Computed values

Within ωB97X-D3(BJ), gaseous InMe3(C2H4)⁺ (doublet, cation of: (ethylene)trimethylindium) is found to have a zero-point energy of 4.308 eV.
Within ωB97X-D3(BJ), gaseous Co(MeCp)H⁻ (triplet, anion of: hydrido(methylcyclopentadienyl)cobalt) is found to have a zero-point energy of 3.106 eV.
Within ωB97X-D3(BJ), gaseous SbF4⁺ (singlet, cation of: antimony tetrafluoride) is found to have a zero-point energy of 0.252 eV, a lowest harmonic wavenumber of 160 cm-1 and a highest harmonic wavenumber of 794 cm-1.
Within ωB97X-D3(BJ), gaseous AlH(NEtMe2)⁺ (doublet, cation of: (ethyldimethylamine)hydridoaluminium) is found to have a zero-point energy of 4.321 eV.
Within ωB97X-D3(BJ), gaseous MgCl (name: magnesium monochloride) is found to have a zero-point energy of 0.029 eV and a harmonic wavenumber of 468 cm-1.
Within ωB97X-D3(BJ), gaseous RhBr(CO)⁻ (doublet, anion of: bromo(carbonyl)rhodium) is found to have a zero-point energy of 0.234 eV, a lowest harmonic wavenumber of 62 cm-1 and a highest harmonic wavenumber of 2014 cm-1.
Within ωB97X-D3(BJ), gaseous SnMe3(NEt2) (name: (diethylamido)trimethyltin) is found to have a zero-point energy of 6.755 eV.
Within ωB97X-D3(BJ), gaseous BF2(OH) (name: difluoro(hydroxy)borane) is found to have a zero-point energy of 0.673 eV, a lowest harmonic wavenumber of 443 cm-1 and a highest harmonic wavenumber of 3899 cm-1.
gaseous CrO2Cl2⁺ (doublet, rearranged, cation of: dichlorodioxochromium) was studied in ωB97X-D3(BJ), where its zero-point energy equals 0.265 eV, its lowest harmonic wavenumber equals 78 cm-1 and its highest harmonic wavenumber equals 1214 cm-1.
Within ωB97X-D3(BJ), gaseous MoO2I⁺ (singlet, cation of: iododioxomolybdenum) is found to have a zero-point energy of 0.205 eV.
gaseous GeCl2(CO) (name: carbonyldichlorogermanium) was studied in ωB97X-D3(BJ), where its zero-point energy equals 0.238 eV, its lowest harmonic wavenumber equals 50 cm-1 and its highest harmonic wavenumber equals 2278 cm-1.
Within ωB97X-D3(BJ), gaseous SiI⁻ (triplet, anion of: iodosilylidyne radical) is found to have a zero-point energy of 0.017 eV and a harmonic wavenumber of 273 cm-1.